Computed values

Compound	Symmetry	Functional	Formation energy [eV/atom]
hexagonal MnMo2O7	P6_3/m, hexagonal	r2SCAN+U	-2.0
orthorhombic Hf2Zr2Al2Si	Cmmm, orthorhombic	r2SCAN	-0.5
orthorhombic Lu2BiO2F5	Imm2, orthorhombic	HSE06	-3.2
cubic ThPdSn	F-43m, cubic	r2SCAN	-1.0
tetragonal Li4VO4F	I-4, tetragonal	r2SCAN	-2.7
triclinic SbXeF9	P1, triclinic	r2SCAN+D4	-1.6
monoclinic tellurium disulfide	C2, monoclinic	r2SCAN+rVV10	0.0
triclinic FeThI5Br	P-1, triclinic	r2SCAN+U	-1.1